Simulation summary

compound, case, method, remark, single-atom adsorption strength relative to the gas-phase atom (higher = more strongly bound) [eV]
"a single Ru adatom on bare tetragonal W2N(001), of the β-Mo2N type", unreacted with the surface, DFT (PBEsol), "the same calculation in r2SCAN+rVV10 missed its lab check; rests on an intact structure that is metastable against reacting with the surface; the surface is metastable, as it has a lower form", 6.62
one Au adatom on H/Si(100)-(2×1) with H–Si–Si–H dimers, including any reaction with the surface, HSE06+D3(BJ)//r2SCAN+rVV10, "the same calculation in r2SCAN+rVV10 missed its lab check; it reacts with the surface, and a lower structure may well be missing", 2.07
a single Ta adatom on bare AlN(10-10), unreacted with the surface, HSE06+D3(BJ)//r2SCAN+rVV10, the same calculation in r2SCAN+rVV10 missed its lab check, 4.60
"a single Ag adatom on bare WC(0001), ending in W", unreacted with the surface, RPBE, the same calculation in r2SCAN+rVV10 missed its lab check, 2.18
Cu/1T-PtSe2 monolayer (single adatom), unreacted with the surface, DFT (PBEsol), the same calculation in r2SCAN+rVV10 missed its lab check, 2.16
a single Ni adatom on monolayer h-BN, unreacted with the surface, HSE06+D3(BJ)//r2SCAN+rVV10, the same calculation in r2SCAN+rVV10 missed its lab check, 0.23
"a single Pt adatom on bare θ-TaN(0001), ending in Ta", unreacted with the surface, RPBE, the same calculation in r2SCAN+rVV10 missed its lab check, 6.49
"a single Pt adatom on bare Ge(100), with buckled dimers (p(2×2))", including any reaction with the surface, DFT (PBEsol), "the same calculation in r2SCAN+rVV10 missed its lab check; an atom lies within the surface; it reacts with the surface, and a lower structure may well be missing; the program warned about an electronic state", 5.79
single Ru adatom on clean α-Al2O3(0001), unreacted with the surface, r2SCAN+rVV10, this method missed its lab check, 1.84
single Sn adatom on the Ta(110) surface, unreacted with the surface, DFT (PBEsol), the same calculation in r2SCAN+rVV10 missed its lab check; the program warned about an electronic state, 4.35
adsorbed Ag monomer on Ru(0001) with a complete H adlayer occupying the threefold fcc sites, unreacted with the surface, r2SCAN+rVV10, this method missed its lab check, 2.00
single In adatom on α-cristobalite SiO2(101) with 4.9 F per nm², unreacted with the surface, r2SCAN+rVV10, this method missed its lab check, 0.29